Q: What does r²SCAN give for LaCo4Al3 [R-3m, rhombohedral] (in the LaPt4Al3 lattice)?
A: The mean distance to the nearest neighbour is 2.562 Å and the mean distance from the Co site to its first shell of neighbours is 2.698 Å.

Q: What does r²SCAN give for In2Ga2P3Sb [Cmm2, orthorhombic]?
A: The formation energy is -0.3 eV/atom.

Task: estimate the HSE06 result for Ag2Cu2TiTe4 [I-42m] (+1.5% biaxial strain in the (001) plane).
Answer: calculated smallest direct gap 1.794 eV, energy relative to the unstrained cell 2.063 meV/atom and mean in-plane stress, positive in tension 0.796 GPa

Task: estimate the HSE06 result for YZrB4 [P6/mmm, hexagonal].
Answer: formation energy -0.9 eV/atom

Task: estimate the HSE06 result for ScPd2Zn3 [P4mm, tetragonal].
Answer: volume 16 Å³/atom

Q: What does GGA-PBEsol give for β-ZrMo2O8 (remark: without LO-TO splitting)?
A: The highest zone-center phonon is 1004 cm-1.

Task: estimate the r²SCAN result for wurtzite ZnSe (-1% equibiaxial strain in (11-20)).
Answer: strain normal to the (11-20) plane 0.824 %

Task: estimate the rVV10 result for GeF4 [I-43m, cubic] (at p = 3 GPa).
Answer: calculated smallest direct gap 4.827 eV

Q: What does SevenNet-l3i5 (machine-learned potential) give for YZn2Ga2 [I4/mmm, tetragonal] (at p = 3 GPa)?
A: The lowest optical phonon at the zone centre (negative if imaginary) is 51.26 cm⁻¹.

Q: What does LDA give for RuCo2Ni2 [R-3m]?
A: The calculated band gap is 0.0 eV.

Q: What does r²SCAN give for GePtO4 [I41md]?
A: The volume is 10 Å³/atom.

Q: What does HSEsol give for LiNbIrTl [F-43m, cubic]?
A: The calculated smallest direct gap is 1.547 eV.

Q: What does GGA-PBEsol give for ZrAg5 [P-62m, hexagonal]?
A: The bulk modulus is 124 GPa.

Q: What does PET-OMat-S (machine-learned potential) give for Zr2TiNbGe2 [P-4m2, tetragonal]?
A: The bulk modulus is 136 GPa.

Task: estimate the mBEEF result for Sr2GaSi3 [Pmm2, orthorhombic].
Answer: volume 23 Å³/atom

Task: estimate the r²SCAN result for ordered Ta5Mo0.5W0.5 [C2/m, monoclinic].
Answer: lowest optical phonon at the zone centre (negative if imaginary) 67.57 cm⁻¹

Task: estimate the GGA-PBEsol result for ZrTiAg2Si4 [P4mm].
Answer: volume 16 Å³/atom

Q: What does optB86b-vdW give for Ca2CuAuO4 [P4/mmm, tetragonal]?
A: The calculated band gap is 0.0 eV.

Task: estimate the rMS-RPBEl result for CdPb2Se3 [P-3m1].
Answer: electron effective mass 0.23 m_e

Task: estimate the PET-OMat-S (machine-learned potential) result for Hf2WC3 [P-3m1].
Answer: elastic constant C44 210.8 GPa, Poisson's ratio (Hill average) 0.223, longitudinal speed of sound in a polycrystal 6.175 km/s, transverse speed of sound in a polycrystal 3.685 km/s and elastic Debye temperature 534.6 K

Task: estimate the PET-MAD-S 1.6 (machine-learned potential) result for Ca2RuIrGaSi [Pmm2, orthorhombic].
Answer: volume 21 Å³/atom

Task: estimate the r²SCAN result for Bi2O2S [Pnnm, orthorhombic] (uniaxial strain ∥ [001]: +1%).
Answer: lowest optical phonon at the zone centre (negative if imaginary) 14.46 cm⁻¹

Q: What does r²SCAN give for Cs2GeCl2I2 [I4/mmm, tetragonal] (in the Cs2SnCl2I2 lattice)?
A: The calculated smallest direct gap is 1.964 eV.

Q: What does PBEsol+U give for BaSrLa4Cd2O10 [I422, tetragonal] (in the BaSrLa4Zn2O10 lattice)?
A: The calculated band gap is 2.8 eV.